HSE06 gives tetragonal IrNiO4 (I4_1md) a density of states within about 0.4 eV of the Fermi level of 0.198 states/eV per atom, a spin polarisation near the Fermi level of 39.61 % and a largest spin moment on one atom of 1.156 μB.